First-principles data

According to DFT (r2SCAN), tetragonal LaFe2P2 (space group I4/mmm) has a total magnetic moment per atom of 0.00 Bohr magnetons per atom.

According to r2SCAN+rVV10, trigonal Zn2P2Se6 (space group P-31m) has a total magnetic moment per atom of 0.00 Bohr magnetons per atom.

According to DFT (r2SCAN), β-Mo2N has a bulk modulus of 320 GPa. Experimentally, Mo2N (phase not stated) has a bulk modulus of 301 GPa.

According to DFT (r2SCAN), rhombohedral HfNbN2 (space group R-3m) has a total magnetic moment per atom of 0.00 Bohr magnetons per atom.

According to PBE linear response, mean field, orthorhombic ReMnB (space group Fmmm) (transition: Néel) has a mean-field T_N from linear-response exchange constants of 847 K.

At the r2SCAN fit to orders level, orthorhombic AgPdF3 (space group Imma) (transition: Néel) shows a Curie-Weiss temperature from energy mapping of -868 K, a spin-wave bandwidth (total-energy mapping method) of 213 meV and a magnon velocity from energy mapping of 83.0 km/s.

At the hybrid DFT (HSE06) level, rhombohedral HoScS3 (space group R32) (remark: 4f levels left out) shows a theoretical band gap of 2.86 eV.

At the r2SCAN+rVV10 level, monoclinic Nd3(OH)9·4H2O (space group Pm) (remark: 4f moments left out) shows a total magnetic moment per atom of 0.00 Bohr magnetons per atom.

According to r2SCAN+U, monoclinic Cr5F13 (space group P21/m) has a maximum on-site magnetic moment of 2.85 Bohr magnetons, a saturation magnetic polarisation Js of 0.00 T and an energy gain of the FM state over the most stable alternative spin configuration of -81 meV per magnetic atom.

According to r2SCAN+rVV10, tetragonal LiIrPtZn (space group I4/mmm) has a density of 14.20 g/cm^3, a cohesive energy Ec of 4.54 eV per atom and a density of states at the Fermi level of 0.61 per eV per atom.

According to DFT (r2SCAN), cubic ZrGa2 (space group Fd-3m) has a density of 7.52 g/cm^3, a formation energy with respect to competing phases of 92 meV per atom, a cohesive energy Ec of 4.34 eV per atom and a density of states at the Fermi level of 0.13 per eV per atom.

At the r2SCAN+U level, orthorhombic K2FeO3 (space group Cmcm) shows a maximum on-site magnetic moment of 3.11 Bohr magnetons, a saturation magnetic polarisation Js of 0.00 T and an energy gain of the FM state over the most stable alternative spin configuration of -109 meV per magnetic atom.

At the RPBE against the same mixture level, monoclinic AcAuN (space group C2/m) (compare: mixture) shows an E_RPBE(compound) − E_RPBE(competing-phase mixture) of 70 meV per atom.

At the DFT-PBE level, hexagonal Ti2SF (space group P-6m2) shows a total magnetic moment per atom of 0.00 Bohr magnetons per atom.

According to DFT (r2SCAN), tetragonal NaInSnS4 (space group P4122) has a total magnetic moment per atom of 0.00 Bohr magnetons per atom.

At the r2SCAN+U level, orthorhombic NaMnFeF7 (space group Imma) shows a volume of 14.4 Å³/atom.